Q: What does LDA give for ZrICl [P-1] (remark: doubtful: it includes the strain energy of another functional's geometry)?
A: The formation energy is -1.68 eV/atom.

Task: estimate the v2-sregTM result for Na₃AsS₄ (sodium thioarsenate) [I4̄3m].
Answer: hole effective mass (harmonic mean over directions) 1.053 m₀